* cubic Cd<sub>6</sub>PtO<sub>8</sub> [No. 225]: HSE06 hybrid DFT calculated band gap 1.14 eV
* Zn4Sn2O7(O3) [Imm2]: r2SCAN meta-GGA bulk modulus 82 GPa
* tetragonal CaBe<sub>2</sub>N<sub>2</sub> [No. 140]: r2SCAN meta-GGA lattice thermal conductivity along a at 300 K by the Boltzmann equation in r2SCAN 19.32 W/(m K), lattice thermal conductivity along b at 300 K by the Boltzmann equation in r2SCAN 19.32 W/(m K), lattice thermal conductivity along c at 300 K by the Boltzmann equation in r2SCAN 7.93 W/(m K), free path beyond which half of the heat is carried at 300 K by the Boltzmann equation in r2SCAN 11.9 nm, mean lattice thermal conductivity with one isotope of each element at 300 K by the Boltzmann equation in r2SCAN 15.77 W/(m K), share of the heat-carrying phonons' scattering that is by four-phonon collisions at 300 K by the Boltzmann equation in r2SCAN 15.5 %
* cubic TiV<sub>2</sub>O<sub>7</sub> [No. 205]: r2SCAN meta-GGA shear modulus 39 GPa, Young's modulus 97 GPa